Compound & Symmetry & Method & Elastic Debye temperature [K] \\
\hline
tetragonal Hf$_3$VN$_4$ & P4/mmm & DFT (PBEsol) & 540.2 \\
tetragonal Ru$_2$CuAl & I$\bar{4}$m2 & r2SCAN meta-GGA & 384.8 \\
tetragonal TaRhRu$_2$ & P4/mmm & r2SCAN meta-GGA & 441.8 \\
cubic TiSiO$_4$ & F$\bar{4}$3m & DFT (PBEsol) & 453.3 \\